Simulation summary

Crystal; Symmetry; Case; Theory; Remark; Result
clean molybdenum (110) surface; -; "H2O adsorbed on a full inhibitor layer of butylphosphonic acid (bound by BuPO3H2 → PC4H10O3* + ½ H2; 5.9 per nm²), 1.54 nm² cell"; r2SCAN+rVV10; includes a rearrangement of the surface; "shortest distance from the molecule's H to the surface's C 2.43 Å; Q_Bader(adsorbate) -0.01 e"
MoRhP; Pnma; r2SCAN structure, axes b < a < c; r2SCAN + Boltzmann transport with a constant relaxation time; "this method missed its lab check on Hall coefficients for a constant mean free path; the mean Hall coefficient's sign depends on the scattering that is assumed; so anisotropic that a polycrystal's value can lie far from the mean"; "weak-field ordinary Hall coefficient at 295 K with the magnetic field along the a axis 13.1 ×10⁻¹⁰ m³/C; ordinary Hall coefficient for B ∥ b and ωcτ ≪ 1 at 295 K (RH < 0 for electrons) -13.3 ×10⁻¹⁰ m³/C; ordinary weak-field Hall coefficient at 295 K with the field along the c axis (negative for electron-like carriers) 4.98 ×10⁻¹⁰ m³/C; orientation-averaged normal Hall coefficient at 295 K (low field, negative for n-type conduction) 1.58 ×10⁻¹⁰ m³/C"
unsupported 8-cation-layer (001) slab cleaved from ferroelectric o-ZrO2 (Pca21); -; polar axis c, with 1 × (F⁻ added on the positive face and O replaced by F on the negative face) per 27 Å² cell; HSE06 on r2SCAN+rVV10 geometries; "this method missed its lab check; the k-mesh can miss a band edge"; "ionisation energy I from bulk Ev at the surface with positive bound charge 7.38 eV; ionisation energy from the bulk band edge (polarisation's negative face) 8.24 eV"
Ge; Fd-3m; in shear on (111) along [11-2], other stresses relaxed; DFT (r2SCAN); this method missed its lab check; "theoretical shear strength at the first true-stress peak 6.26 GPa; τ_ideal/G 0.135"
silicon (100)-(2×1) with a single hydrogen on each dimer atom, after 6.8 H per nm² are replaced by fluorine; -; removal of one surface atom as SiF(g), 1.18 nm² cell; RPBE//r2SCAN+rVV10; "not checked against measurements; an upper bound"; minimum removal energy over the sites sampled, any ligands coming from the surface 5.13 eV
gas-phase reaction GaBr3 + H2S → GaBr2(SH) + HBr; -; -; r2SCAN-D4//PBE0-D3(BJ); not checked against measurements; enthalpy change of the reaction at 298 K 26.9 kJ/mol
unsupported 7-cation-layer (101) slab cleaved from ferroelectric o-HfO2 (Pca21); -; polar axis c, bare; r2SCAN+rVV10; "not checked against measurements; includes the effect of the field from its faces' net charge; it may have no barrier to the lower form; only metastable"; "surface excess stress per side of the slab, parallel to the 5.01 Å cell axis (negative if compressive) -2.91 N/m; surface excess stress per side of the slab, at right angles to the 5.01 Å cell axis (negative if compressive) 2.91 N/m; absolute off-diagonal in-plane component of the excess stress tensor per face, with one axis along the 5.01 Å cell edge 0.09 N/m"
reaction C2* → 2 C* on CoSi2(111); -; -; non-spin-polarized r2SCAN+rVV10//rev-vdW-DF2; "the same calculation in rev-vdW-DF2 missed its lab check; these minima needn't be the lowest"; "forward reaction barrier relative to the local minimum directly before the TS 1.920 eV; intrinsic reverse barrier from the local minimum adjoining the transition state on the product side -0.006 eV"
gaseous CClBr2⁺; -; singlet, cation of: dibromochloromethyl radical; ωB97X-D3(BJ); -; "Hirshfeld charge of the carbon atom 0.09 e; Hirshfeld charge of the chlorine atom 0.26 e; Hirshfeld atomic charge of each Br 0.32 e"
single missing O atom in a stack of monoclinic ZrO2(010) between two TiN(001) electrodes with 5.5 further O atoms per nm²; -; 7.1 Å from the electrode's outer plane at interface 1, in the monoclinic ZrO2, at a site bonded to 4 Zr, 9.2×10¹³ per cm²; DFT (r2SCAN); "one site in one model; another charge is nearly as low"; "stable charge state for EF at the electrode Fermi level 1 e; electrons donated by the defect to the electrode (Bader) 0.37; nearest Zr-Zr distance spanning the vacancy 3.60 Å"
sinoite (N2OSi2); -; point defect Pt_Si; DFT (r2SCAN); this charge state isn't settled; Q_Bader(Pt), q = -2 0.59 e
intact In–O bond near the amorphous HfO2/amorphous In2O3 interface; -; 0.5 Å into the amorphous In2O3 from interface 1, total charge 0, reaction: among the atoms of In-O + H2, a step that breaks In-O, In-O, In-O, In-O, In-O, In-O and H-H and forms In-O, In-O, In-O, In-H, In-H, In-O, In-O, In-O and O-H; RPBE; "one path at one site in one model; not checked against measurements"; "energy of the initial state with respect to the neutral site plus free H2 1.55 eV; relative energy of the final state (zero: separated neutral site and H2 gas molecule) 1.24 eV"